DD-r2SCAN gives Cr on Hf's site in monoclinic HfO2 (P21/c) (in its lowest form at each charge) (remark: the supercell may bias an open shell's anisotropy; not checked against measurements) a slope of the formation energy with tensile biaxial strain in the (001) plane (charge -2, Fermi level at the valence band top) of -147 meV/% and a slope of the formation energy with tensile strain under uniaxial stress along [100] (charge -2, Fermi level at the valence band top) of -93 meV/%. HSE06 predicts that Nb incorporated on the Al sublattice in α-Al2O3 (most favourable atomic arrangement for each defect charge) (remark: the supercell may bias an open shell's anisotropy; not checked against measurements) has a slope of the formation energy with tensile biaxial strain in the (001) plane (charge +1, Fermi level at the valence band top) of -164 meV/%, a slope of the formation energy with tensile strain under uniaxial stress along [100] (charge +1, Fermi level at the valence band top, minimum over orientations) of -73 meV/% and a slope of the formation energy with tensile strain under uniaxial stress along [100] (charge +1, Fermi level at the valence band top, maximum over orientations) of -40 meV/%. DD-r2SCAN gives N at an interstitial site in indium gallium zinc oxide (InGaZnO4) (P2/m) (chemically ordered cations, lowest-energy relaxed structure in each charge state) (remark: the supercell may bias an open shell's anisotropy; not checked against measurements) a slope of the formation energy with tensile biaxial strain in the (001) plane (charge +2, Fermi level at the valence band top) of 36 meV/% and a slope of the formation energy with tensile strain under uniaxial stress along [100] (charge +2, Fermi level at the valence band top) of -85 meV/%. r2SCAN gives a pair made of an O vacancy and P incorporated on the Si sublattice in alpha-quartz SiO2 (P3_221) (most favourable atomic arrangement for each defect charge) (remark: the supercell may bias an open shell's anisotropy; not checked against measurements) a slope of the formation energy with tensile biaxial strain in the (001) plane (charge 0) of 57 meV/%, a slope of the formation energy with tensile strain under uniaxial stress along [100] (charge 0, minimum over orientations) of 14 meV/% and a slope of the formation energy with tensile strain under uniaxial stress along [100] (charge 0, maximum over orientations) of 39 meV/%.